Simulation summary

| Crystal | Symmetry | Theory | Remark | Formation energy per atom [eV/atom] |
|---|---|---|---|---|
| CSi2 | I41/amd | MACE-MPA-0 (machine-learned potential) | doubtful: it relaxed to a cell whose proportions differ from the given one's by over 8% | 0.10 |
| ordered Au2Sn0.5Si0.25Ge0.25Sb | C2/m | r2SCAN meta-GGA | - | 0.03 |
| Ca2CsIO6 | R3 | SevenNet-0 (machine-learned potential) | - | -1.75 |
| ordered Si0.75Ge0.25S | Cm | rVV10 | - | -0.45 |
| Cu3Zr | P63/mmc | GAM | doubtful: it includes the strain energy of another functional's geometry | 0.05 |
| Bi2CaPd4 | P42/mnm | GGA-PBEsol | - | -0.44 |
| CuRh5 | P4/mmm | MS-PBEl | doubtful: it includes the strain energy of another functional's geometry | 0.04 |
| Ba2O9V3 | P21 | HSE06 hybrid DFT | doubtful: it includes the strain energy of another functional's geometry | -2.85 |